Computed values

r²SCAN+rVV10 gives monoclinic Br6CsIn3K2 (space group C2/m) a mean Bader basin volume (Cs) of 34.5 Å³, a mean Bader basin volume (K) of 21.2 Å³, a mean Bader basin volume (In) of 30.8 Å³ and a mean Bader basin volume (Br) of 39.0 Å³.
r2SCAN predicts that monoclinic Mn3Se2Te2 (space group C2/m) has a mean Bader basin volume (Mn) of 12.4 Å³, a mean Bader basin volume (Te) of 33.7 Å³ and a mean Bader basin volume (Se) of 29.3 Å³.
r2SCAN gives Y2Pd3Ga4 (space group Cmce) a mean Bader basin volume (Y) of 15.7 Å³, a mean Bader basin volume (Pd) of 20.7 Å³ and a mean Bader basin volume (Ga) of 17.1 Å³.
r²SCAN+rVV10 gives triclinic C2H10N2Nd2O16S4 (space group P-1) a mean Bader basin volume (N) of 12.7 Å³, a mean Bader basin volume (H) of 3.8 Å³, a mean Bader basin volume (Nd) of 15.6 Å³, a mean Bader basin volume (C) of 7.6 Å³, a mean Bader basin volume (S) of 3.4 Å³ and a mean Bader basin volume (O) of 15.2 Å³.
r2SCAN predicts that Ta4Mo5 (space group I4/mmm) has a mean Bader basin volume (Ta) of 16.3 Å³ and a mean Bader basin volume (Mo) of 16.8 Å³.
r²SCAN+rVV10 gives monoclinic NiSb2Sr2 (space group C2/m) a mean Bader basin volume (Sr) of 20.8 Å³, a mean Bader basin volume (Ni) of 21.1 Å³ and a mean Bader basin volume (Sb) of 40.6 Å³.
r2SCAN gives tetragonal Al2La3 (space group P4/mbm) a mean Bader basin volume (La) of 30.4 Å³ and a mean Bader basin volume (Al) of 33.3 Å³.
r²SCAN+rVV10 gives monoclinic TaOBr3 (tantalum(V) oxybromide) (space group C2/m) a mean Bader basin volume (Ta) of 11.2 Å³, a mean Bader basin volume (O) of 14.4 Å³ and a mean Bader basin volume (Br) of 34.5 Å³.
r2SCAN predicts that monoclinic AgIn3Mg6 (space group P2_1/m) has a mean Bader basin volume (Mg) of 8.9 Å³, a mean Bader basin volume (Ag) of 46.2 Å³ and a mean Bader basin volume (In) of 39.0 Å³.
r²SCAN+rVV10 predicts that tetragonal BaClLaO2 (space group P4mm) has a mean Bader basin volume (Ba) of 26.1 Å³, a mean Bader basin volume (La) of 23.0 Å³, a mean Bader basin volume (O) of 17.4 Å³ and a mean Bader basin volume (Cl) of 36.8 Å³.
r2SCAN predicts that orthorhombic C2Cr2Y (space group Fddd) has a mean Bader basin volume (Y) of 14.0 Å³, a mean Bader basin volume (Cr) of 10.0 Å³ and a mean Bader basin volume (C) of 13.3 Å³.
r2SCAN gives trigonal H2Np2SSe (space group P-3m1) a mean Bader basin volume (Np) of 19.7 Å³, a mean Bader basin volume (H) of 7.0 Å³, a mean Bader basin volume (Se) of 27.2 Å³ and a mean Bader basin volume (S) of 23.3 Å³.